Calculated properties

r2SCAN meta-GGA run on ScTiB4 (P6/mmm), (10-13) surface finished: surface formation energy = 3.15 J/m2
r2SCAN+rVV10 run on Cs1 F3 Pb1(110) surface (P4mm) (remark: perhaps lowered by a distortion) finished: surface formation energy = 0.20 J/m2
r2SCAN+rVV10 run on Pb4AsP3 (P-1) finished: calculated density = 7.07 g/cm^3, decomposition energy ΔE_d (compound minus competing phases) = -5 meV/atom, cohesive energy = 3.33 eV/atom
r2SCAN meta-GGA run on HfTaCP (Pm) finished: total magnetic moment per atom = 0.00 μ_B/atom
r2SCAN+rVV10 run on Be2 Cl2 Cs1 I4 Li1 (P1) finished: formation energy = -1.33 eV/atom
r2SCAN meta-GGA run on Bi1 O2 Se1 Y1 (Cmcm) finished: calculated density = 7.55 g/cm^3, decomposition energy ΔE_d (compound minus competing phases) = 103 meV/atom, cohesive energy = 5.12 eV/atom
HSE06 hybrid DFT run on C-type Dy2O3 (remark: 4f levels left out) finished: computed band gap E_g = 5.48 eV; vs experiment: band gap = 5.0 eV
r2SCAN meta-GGA run on Bi1 La2 O2 (I4/mmm) finished: plasma energy (minimum over polarisation directions) = 0.16 eV, intermediate-to-maximum principal plasma frequency ratio = 1, solar absorptance of a flat surface = 52 %, daylight transmittance at a film thickness of 10 nm = 92 %, localised surface plasmon Q factor (−ε_1/ε_2) for 633 nm light = 0.00, optical reflectivity at a wavelength of 633 nm = 41 %
r2SCAN meta-GGA run on Ba2 Bi1 Hg1 O6 (R-3) finished: cell volume per atom = 15.8 Å^3/atom
r2SCAN meta-GGA run on B1 W1 (P-6m2) finished: modulus of rigidity (G) = 87 GPa, E = 238 GPa; vs experiment: B1 W1 (β, orthorhombic Bf CrB-type, Cmcm): Young's modulus = 608 GPa
r2SCAN+rVV10, for the best-conducting or the mean polarisation run on Au1 Pt1 Te4 (C2/m) (remark: above a zero of ε1 at 7.88 eV that is too damped to count) finished: lowest plasmon resonance energy (max-conductivity or avg. polarization) = 18.10 eV
r2SCAN, from the Fermi surface run on Nb2 S1 (P4/mmm) finished: ⟨ω_p⟩ = 3.45 eV
r2SCAN meta-GGA run on Al7 La4 O24 Re1 Sr4 (P-43m) finished: formation energy = -3.28 eV/atom
r2SCAN meta-GGA run on N2 Zr3(11-23) surface (R-3c) finished: surface formation energy = 1.95 J/m2
r2SCAN meta-GGA run on Hg4 S5 Se2 Zn3 (C2) finished: cell volume per atom = 23.8 Å^3/atom
r2SCAN meta-GGA run on La2 Ni1 S1 (Cmcm) finished: calculated density = 6.17 g/cm^3, decomposition energy ΔE_d (compound minus competing phases) = 48 meV/atom, cohesive energy = 5.17 eV/atom, density of states at the Fermi level = 0.73 per eV per atom
r2SCAN with spin-orbit coupling run on Ca1 Sn1 Te2 (Pm) finished: electronic band gap (r2SCAN meta-GGA, SOC included) = 0.20 eV
r2SCAN meta-GGA run on zircon-type TaBO4, temperature: 300 finished: max. principal κ_L (300 K, BTE, r2SCAN) = 52.12 W/(m K), r2SCAN-BTE orientationally averaged lattice thermal conductivity at 300 K in the isotopically pure limit = 46.36 W/(m K), 4ph scattering rate Γ_4ph normalised by the total rate for heat-carrying modes at 300 K (BTE with r2SCAN force constants) = 2.1 %, Λ_50 at 300 K (phonon BTE, r2SCAN) = 186.8 nm, r2SCAN-BTE κ_l ∥ a at 300 K = 43.24 W/(m K), lattice contribution to the thermal conductivity along b at 300 K (Boltzmann transport, r2SCAN meta-GGA) = 43.24 W/(m K)
DFT (PBEsol) run on C2 Cr1 Tc2(20-21) surface (P6_3/mmc), treated as non-magnetic finished: surface formation energy = 3.48 J/m2
DFT (PBEsol) run on HfTiN2 (R-3m) finished: cell volume per atom = 10.4 Å^3/atom
r2SCAN meta-GGA run on B9 Cu4 Se9 (P-1) finished: cell volume per atom = 19.6 Å^3/atom
HSE06, on the structure from r2SCAN+rVV10, of the electrons alone, at long wavelengths run on S3 Sb2 (R-3m) finished: HSE06 refractive index = 3.822, optical birefringence from the HSE06 hybrid functional = 1.220; vs experiment: S3 Sb2 (Pnma): refractive index = 3.308 (at 1550 nm, crystalline state, ellipsometry); S3 Sb2 (stibnite, Pnma): size of the birefringence = 0.61 (single crystal, at 610 nm, difference of two measured principal indices)
r2SCAN meta-GGA run on L10 CoPt (P4/mmm), (100) surface finished: WF = 4.67 eV
r2SCAN+U run on Al1 O4 V1 (P3_121) finished: calculated density = 2.54 g/cm^3, decomposition energy ΔE_d (compound minus competing phases) = 31 meV/atom